DFT results

compound; symmetry; theory; volume [Å^3/atom]
Hg2MgSSe2; P3m1; HSE06; 27.2